{"compound": "Fe2Pt4Cu3", "space_group": "C2/m", "method": "r2SCAN + SOC", "MAE/V [MJ/m³]": 0.89, "magnetic anisotropy energy (MAE) [meV per magnetic atom]": 0.34, "magnetocrystalline anisotropy field μ₀H_A [T]": 3.0, "magnetic hardness parameter": 1.43, "upper bound on (BH)_max [kJ/m³]": 109}
{"compound": "Pt₅FeV₄", "space_group": "#123", "method": "r2SCAN + SOC", "MAE/V [MJ/m³]": 0.22, "magnetic anisotropy energy (MAE) [meV per magnetic atom]": 0.19}
{"compound": "FeSbO₄ (iron(III) antimonate)", "space_group": "#65", "method": "r2SCAN + SOC", "MAE/V [MJ/m³]": 0.27, "magnetic anisotropy energy (MAE) [meV per magnetic atom]": 0.11}
{"compound": "MnMoP", "space_group": "#62", "method": "r2SCAN + SOC", "MAE/V [MJ/m³]": 0.43, "magnetic anisotropy energy (MAE) [meV per magnetic atom]": 0.10}